First-principles data

Compound & Symmetry & Case & Method & Result \\
\hline
(100)-oriented PdPtGe$_2$ surface & Pmn2$_1$, #31 & film thickness 7.3 Å & MACE-MPA-0 (machine-learned potential) & surface energy per unit area 1.07 J/m2 \\
IrPt2 & Immm & (001) surface, 8.3 Å film & MACE-MPA-0 (machine-learned potential) & surface energy per unit area 1.93 J/m2 \\
AlGaIn3P5 & R3m & (11-20) surface, 8.1 Å film & r²SCAN & EA 3.92 eV \\
AlIn$_2$As$_2$Sb & P3m1, #156 & - & PET-OMAD-S (machine-learned potential) & Voigt–Reuss–Hill shear modulus 23.54 GPa; E$_{Hill}$ 61.23 GPa; elastic modulus C$_{11}$ 82.67 GPa; elastic modulus C$_{12}$ 34.81 GPa; elastic modulus C$_{13}$ 30.96 GPa; elastic modulus C$_{33}$ 102.8 GPa \\
MoWO$_6$ & P4cc, #103 & neutral Mo antisite on the W site, simulation box of 32 atoms & GGA-PBEsol & mean outward NN displacement Δr around the defect -0.009 Å; greatest distance moved by any host atom 0.015 Å \\
Bi2Pd & I4/mmm & sheet, 1 layer & PBE+D3(BJ) & average DOS within approximately ±0.2 eV of the Fermi level 0.400 states/eV per atom \\
Ge5S2Te3 & Cm & Al substituting for Ge (site 5 of 5), 6.67% Al & GGA-PBEsol & a-axis lattice constant 7.208 Å; cell parameter along the b axis 4.013 Å; unit cell dimension c 16.28 Å; average nearest-neighbor distance at the 6-coordinate dopant site 2.873 Å; per-atom volume change ΔV/V$_0$ -0.429 % \\
(010)-oriented CuNaO$_2$ surface & C2/m, #12 & film thickness 4.2 Å & WC & ionization potential (IP) 4.61 eV \\